Q: What does r2SCAN+U give for Co2FeF6 [#12]?
A: The V/N is 11.7 Å³ per atom.

Q: What does r2SCAN give for Ca8CuAu2 [Cm]?
A: The N(EF) is 0.80 per eV per atom.

Task: estimate the r2SCAN result for ZrIr4Sn6 [I-42m].
Answer: shear elastic modulus 55.3 GPa, Young's modulus of elasticity 147 GPa, ν 0.33, ρ_calc 11.3 g/cc, bulk modulus 142 GPa and universal anisotropy index (5G_V/GR + KV/KR − 6) 0.20

Q: What does r2SCAN+U+rVV10 give for FrNaFe2Cl8 [C2/m]?
A: The dNN(Fe–Cl) is 2.19 angstrom, the dNN(Na–Cl) is 2.72 angstrom and the dNN(Fr–Cl) is 3.52 angstrom.

Q: What does r2SCAN give for YAu3Ga2 [C2/m]?
A: The yttrium 4d density of states at the Fermi energy per eV per yttrium atom is 0.63, the gold 5d density of states at the Fermi energy per eV per gold atom is 0.091, the gallium 4s density of states at the Fermi energy per eV per gallium atom is 0.042 and the gallium 4p density of states at the Fermi energy per eV per gallium atom is 0.40.

Q: What does r2SCAN give for TiCuGa [P63/mmc]?
A: The electric field gradient Vzz at Ti is -6.09 ×10²¹ V/m², the electric field gradient asymmetry η at the titanium nucleus is 0.09, the magnitude of the Ti quadrupole coupling constant is 36.4 MHz, the highest Ti NQR frequency is 7.79 MHz, the electric field gradient Vzz at Cu is 1.83 ×10²¹ V/m² and the electric field gradient asymmetry η at the copper nucleus is 0.13.

Task: estimate the r2SCAN result for Ti2Ni2Al [#136].
Answer: hyperbolic window width 0.00 eV and mean imaginary part of the interband dielectric function from 800 to 2500 nm 44

Task: estimate the r2SCAN result for Y4Ga6Al7 [#229] (remark: metallic, and in good metals electrons carry most of the heat).
Answer: Wiedemann–Franz electronic thermal conductivity at 300 K 28 W/(m·K), B/G 2.23, longitudinal wave velocity 5.06 km s⁻¹, transverse wave speed cT 2.68 km s⁻¹, Debye sound velocity vD 2.99 km s⁻¹, characteristic Debye temperature Θ 334 K and minimum lattice contribution to the thermal conductivity 0.81 W/(m·K)